calcium hafnium oxide (CaHfO3) [P42mc], (001) facet by DFT-r2SCAN -> surface energy γ 1.46 J/m^2
potassium mercury telluride (K2HgTe) [Fm-3m] by r2SCAN+rVV10 -> total magnetic moment per atom 0.00 μB/atom
hafnium zirconium oxide (HfZrO4) [P21/c] by DFT-r2SCAN (remark: without LO-TO splitting) -> highest-frequency Γ mode without LO–TO splitting 786 cm⁻¹
nickel gallium boride (Ni21Ga2B6) [Fm-3m], elements: metals by DFT-r2SCAN -> lowest formation energy of an A_B + B_A antisite defect pair 0.92 eV
BeGeAs2 [Pna21] by r2SCAN+rVV10 -> enthalpy of formation -0.23 eV atom⁻¹
potassium lanthanum silver telluride (KLa2AgTe4) [P21/c] by DFT-r2SCAN -> total magnetic moment per atom 0.00 μB/atom
scandium aluminum telluride (ScAlTe) [P4/nmm] by r2SCAN+rVV10 (remark: the magnetic order is undecided) -> total magnetic moment per atom 0.00 μB/atom
SrNdGaO4 [Pna21] by r2SCAN, over all directions -> electron band mass 0.66 mₑ
indium aluminum nitride (In3AlN4) [I-42m] by DFT-HSE06 -> theoretical band gap E_g 1.51 eV
beta-Mo2N(001) surface by DFT-r2SCAN -> ΔE_F* (r2SCAN) -1.49 eV
chromium vanadium molybdenum oxide (Cr2VMo2O12) [Pbcn], (110) facet by DFT-r2SCAN -> surface energy γ 0.68 J/m^2
Mg3Be8Al6GeSiN16 [P3m1] by DFT-r2SCAN -> B_0 189 GPa
copper thorium oxide (Cu2ThO4) [I41/a], ion: O, by: vacancy, directions: 3 by r2SCAN+U (on a learned potential's structures, which DFT didn't relax again where its forces were small, with any size correction from that potential's own relaxations) -> 3D percolation barrier for vacancy-mediated O migration 0.58 eV
thorium manganese silicide (Th3MnSi5) [P6/mmm], neutral Mn monovacancy by DFT-r2SCAN -> net moment change per monovacancy (ΔM_vac) 2.53 μ_B
hexagonal Laves phase ZrOs2(10-11) surface by DFT-r2SCAN -> surface energy γ 2.74 J/m^2
Ag2PbAl2Sn3S8 [P21], In incorporated on the Sn sublattice by r2SCAN+rVV10, against HSE06's band edges -> donor CTL below the CB minimum 1.44 eV, acceptor transition level relative to the valence band maximum 1.04 eV, distance of the deepest charge transition level from the closer band edge 1.04 eV